First-principles data

4H-silicon carbide (#186), O-Ge pair (OC–GeSi), 4H polytype, charge +1, spin 1/2, on the hexagonal site of C and the quasi-cubic site of Si, about Cs symmetry, nucleus: C with 3 Si at 1.87 to 1.88 Å and 1 Ge at 1.93 Å, 1.93 Å from the atom with the most spin, mean of 2 alike; r2SCAN on HSE06 geometries (remark: in a test radical the isotropic part was over 25% off the all-electron value); A_iso(¹³C) 11.2 MHz; ¹³C anisotropic hyperfine parameter b (A∥ = a + 2b) 4.04 MHz
non-polar orthorhombic (Pbcn) Hf0.5Zr0.5O2 with Ti on 12.5% of the cation sites, clamped to the polar phase's (111) plane at +2% biaxial strain, in its own lowest orientation, one quasi-random Hf14Zr14Ti4O64 cell; GGA-PBEsol (remark: not checked against measurements); shortest edge length of the pseudo-cubic unit cell 4.975 Å; intermediate pseudo-cubic cell parameter 5.145 Å; longest pseudocubic axis 5.498 Å
isolated Mn adatom at the A step of stepped Zn(0001) (square microfacet); transition-state theory on PBEsol with r2SCAN+rVV10's prefactor (remark: the same calculation in r2SCAN+rVV10 missed its lab check on barriers; the adatom is metastable, as it's lower once it enters or rearranges the surface); hop frequency per pathway along the bottom of the step at 25 °C 4.9e+10 s⁻¹; hop frequency per pathway along the bottom of the step at 100 °C 1.1e+11 s⁻¹
Nb (Im-3m), Fe on Nb's site at the 1/2⟨111⟩ edge dislocation, Burgers vector 1/2⟨111⟩, line along ⟨112⟩, glide plane (110), one defect per 8.0 Å of line; GGA-PBEsol (remark: the same calculation in r2SCAN missed its lab check in other metals); segregation energy to the dislocation, sign chosen so that positive means attraction 0.70 eV
boron carbide (#8), interstitial Mn (Mn_i); HSE (remark: a lower state may be missing; less sure for a partly filled d or f shell; the host's gap may be too narrow; this method missed its lab check); (+2/+1) charge transition level above the VBM 1.27 eV; (+2/+1) charge transition level below the CBM 2.53 eV; (+1/0) charge transition level above the VBM 1.97 eV; (+1/0) charge transition level below the CBM 1.83 eV; (0/-1) charge transition level above the VBM 2.88 eV; (0/-1) charge transition level below the CBM 0.92 eV
SiI3OCH3 bound to the Si-terminated (210) face of HfSi (unit cell with b < c < a); rev-vdW-DF2 (remark: this method missed its lab check; an adsorbate has partly split; some starts fell apart, so it may be short-lived); adsorption energy, with more negative values meaning stronger binding -2.67 eV; formation energy, gas references CH4, H2O, SiH4, HI and H2 -4.44 eV
amorphous InGaZnO4 bearing 6.9 OH groups per square nanometer, N atom (in C4H12HfN2; bonded to 2 C and Hf) of the adsorbed product of the step O-H* + O-Hf(NMe2)3* → (O)2Hf(NMe2)2* + HNMe2 (earlier: Hf(NMe2)4 binds at O-H and loses NMe2 as HNMe2), adsorption density 0.86 nm⁻²; PBEsol ΔSCF on r2SCAN+rVV10 geometries (remark: its lab check passed, but had no case like this; one small patch, and a learned potential made the glass; the surface is metastable, as it has a lower form; the product may have lower forms); N 1s BE (vs. E_vac of the adsorbate-free surface, one-point calibration to experiment) 402.41 eV
CF4 on Si(111) terminated by one Cl atom per surface Si atom, associative (non-dissociative) adsorption at 0.87 nm⁻²; RPBE-D3//r2SCAN+rVV10 (remark: not checked against measurements); E_ad (negative values indicate attraction to the surface) -0.09 eV
polar orthorhombic (Pca21) HfO2 with Ca on 6.25% of the cation sites and W on 6.25% of the cation sites, stress-free, one quasi-random Hf28Ca2W2O64 cell; r²SCAN (remark: not checked against measurements); calculated E_g (counting any defect levels) 2.9 eV
(10-10) face of AlN with no preadsorbed species, etch step CF3I(g) → CF2 (on 1 Al) + F (on 1 Al) + I (on 1 Al), where the CF2 is held only through its F, with no bond from its C to the surface (CF3I breaking its C-I bond), simulation cell of 0.93 nm²; HSE06-D3(BJ)//r2SCAN+rVV10 (remark: a far lower form of the product probably exists); calculated post-reaction thin-slab bandgap (products adsorbed, surface states included) 1.86 eV
α-cristobalite SiO2(101) with 4.9 single silanols per nm², intact adsorbed TaBr5, coverage 0.61 per nm²; r2SCAN on r2SCAN+rVV10 geometries; change in the vacuum energy level from the adsorbate-free to the adsorbate-covered surface 0.30 eV
hydroxylated wurtzite ZnO(0001), with 5.6 bridging OH per nm², O atom (in C3H9O3Sn; bonded to C and Sn, and to Zn of the surface) of the adsorbed product of the step O-H* + Sn(OMe)4 → O-Sn(OMe)3* + MeOH, coverage 0.92 per nm²; PBEsol ΔSCF on r2SCAN+rVV10 geometries (remark: not checked against measurements; the slab has an unscreened polarization field; the product may have lower forms); core-level O 1s binding-energy shift (relative to O bonded to C and Sn in gaseous Sn(OMe)4) -2.53 eV
aqueous cleavage of the Si-O bond of Si(OH)-O at a corner of the cube Si8O12, whose other corners bear H (a cluster model of SiO2) by HF with H3O⁺, 3 extra explicit H2O, [preassociated etchant] = 1 M, associative mechanism; ωB97M-V/SMD//B3LYP-D4 (remark: this method missed its lab check); Gibbs free energy of association of the separated reactants into the reactant complex at 25 °C 31.6 kJ mol⁻¹; Gibbs energy of activation for TS1 measured from the separated reactants (Si-F formation and H transfer, 25 °C) 71.5 kJ mol⁻¹; free energy of the adduct intermediate relative to the isolated reactants at 25 °C 64.7 kJ mol⁻¹; G_rel of the product complex (25 °C, reference: infinitely separated reactants) 9.9 kJ mol⁻¹
pristine (0001) facet of alpha-Al2O3, band of the symmetric Si-C stretch of CH3 bonded to Si (mixed with the Al-O stretch of O bonded to three Al and Si; one mode per cell) at the reacting site after the step SiMe3Cl → SiMe3* + Cl*, in-plane cell area of 1.4 nm²; r2SCAN+rVV10 (remark: other bonds also changed, which the equation doesn't show; the product may have lower forms; less sure, as it couples to atoms that were held); weight of the assigned motion in the band 52 %
interstitial H in the near-interface region of the Si3N4/GaN(1-100) system, 0.8 Å inside a-Si3N4 from interface 2, coordinated by 1 N (q = +1) or by 1 Ga and 1 Si (q = -1); HISS (remark: one site in one model; the same calculation in HSE06 missed its lab check); effective correlation energy U_eff at charge state 0 -3.18 eV
a-Si3N4 with 4.3 NH2/nm² and 4.3 NH/nm², C atom (bonded to 2 H and 2 C; one of 2 alike) of intact adsorbed BuNH2, adsorption density 0.86 nm⁻²; r2SCAN ΔSCF on r2SCAN+rVV10 geometries (remark: not checked against measurements; one small patch, and a learned potential made the glass; the surface is metastable, as it has a lower form; a bond of the surface opens); core-level C 1s binding-energy shift (relative to C bonded to 2 H and 2 C in gaseous BuNH2, a mean over 2 such atoms) -0.41 eV; initial-state part of the C 1s shift (relative to C bonded to 2 H and 2 C in gaseous BuNH2, a mean over 2 such atoms) 0.45 eV; final-state (screening) part of the C 1s shift (relative to C bonded to 2 H and 2 C in gaseous BuNH2, a mean over 2 such atoms) -0.86 eV
Ru at the Σ7 (321)[-111] symmetric tilt grain boundary in fcc Rh, substituting for Rh 2.4 Å from the boundary plane, one solute atom per 0.81 nm²; r²SCAN (remark: this method missed its lab check); segregation energy ΔE_seg from a bulk Rh substitutional site (negative if bound) 0.09 eV
non-crystalline In–Ga–Zn oxide with [In]:[Ga]:[Zn] = 3:1:2, O atom (bonded to 1 In, 1 Ga and 1 Zn; 3.23 Å from the defect) at an O vacancy (charge 0; the missing O was bonded to 1 In and 2 Zn; nearest metals Zn at 1.7 Å, Zn at 1.8 Å, In at 1.8 Å, In at 3.2 Å and Ga at 3.5 Å); r²SCAN (remark: such values missed their lab check; a learned potential made the glass; the sign means little, as η is near 1); ¹⁷O quadrupolar coupling constant C_Q 5.42 MHz; EFG asymmetry parameter η 0.91
product complex of the gas-phase protolysis NiCp(NO) + HCOOH → Ni(HCOO)(NO) + CpH, spin-zero state; r2SCAN-D4//ωB97X-D3(BJ) (remark: not checked against measurements; spin-contaminated); ΔH_298 with respect to the isolated reactants 24.5 kJ mol⁻¹
a Si dangling bond (backed by two Si and one O) with added SH near the interface of Al2O3 on Si(001), 0.6 Å into the Si from interface 2, the lower (001) face of Si against Al2O3; HISS (remark: one site in one model; shallow levels aren't counted; a lower structure may be missing; the passivant also bonds to other atoms); q for all E_F within the Si band gap 0.00 e
the gas-phase abstraction RhH(CO)4 + Br → Rh(CO)4 + HBr; ωB97M-V//ωB97X-D3(BJ) (remark: this method missed its lab check on transition metals' reaction enthalpies); Δ_rH(298 K) -70.1 kJ mol⁻¹; Gibbs free energy of reaction at 100 °C and 1 bar -81.0 kJ mol⁻¹; Gibbs free energy of reaction at 200 °C and 1 bar -83.8 kJ mol⁻¹; Gibbs free energy of reaction at 300 °C and 1 bar -86.5 kJ mol⁻¹; Gibbs free energy of reaction at 400 °C and 1 bar -89.2 kJ mol⁻¹
Br + SiH2Cl2 → HBr + SiHCl2 (abstraction, gas phase); ωB97X-D3(BJ); Δ‡S at 298 K and 1 bar (doublet PES, referenced to separated reactants) -78.4 J/(mol K); change in zero-point energy on going from the free reactants to the doublet transition state -7.3 kJ mol⁻¹
a Ge dangling bond (backed by three Ge) near the interface of Al2O3 on Ge(001), 0.6 Å into the Ge from interface 2, the lower (001) face of Ge against Al2O3, total charge -1, reaction: Ge-H + H in a bond of the channel → bare Ge + H2; r²SCAN (remark: one path at one site in one model; the bonds that change differ from those named; the products have a lower arrangement; not checked against measurements); energy of the final state relative to the neutral dangling bond alone, H2 in the gas and an electron at the conduction edge of Ge 0.11 eV
InN:O (P6_3mc, N_O = 8.9×10²⁰ cm⁻³, substitutional on 2.78% of the N sublattice), periodically repeated neutral dopants, lattice constants fixed at the undoped r2SCAN values, no SOC; TASK on r2SCAN geometries (remark: the same calculation in HSE06 missed its lab check); calculated bandgap shift upon doping, measured between the host-like band edges -0.083 eV